When SnGeSSe in Pmmn, #59 (1.5 GPa) is calculated with GGA-PBEsol, the a-axis length is 3.954 Å, the b-axis length is 5.611 Å, the c-axis length is 7.965 Å, the crystallographic density Dx is 5.683 g/cm3, the average nearest-neighbor distance is 2.733 Å and the shortest Se–neighbor distance in the first coordination shell is 2.786 Å. When Sn2GeSi in Pmm2 (at 2 GPa) is calculated with r²SCAN, the a-axis length is 4.194 Å, the b-axis length is 4.250 Å, the c-axis length is 6.053 Å, the crystallographic density Dx is 5.205 g/cm3, the average nearest-neighbor distance is 2.530 Å and the shortest Si–neighbor distance in the first coordination shell is 2.461 Å.